DFT results

crystal & space group & system & theory & remark & cell volume per atom [Å3/atom] \\
\hline
TiNbNiSi$_3$ & Amm2, orthorhombic & - & DFT-r2SCAN & - & 14.0 \\
Ta2Se5 & Pmmn & - & HSE06+D3 & - & 33.3 \\
SrIn & R-3m & started as CuPt type & DFT-PBEsol & - & 34.8 \\
CrIn & P4/nmm, tetragonal & - & DFT-HSE06 & not the ground state; doubtful & 17.2 \\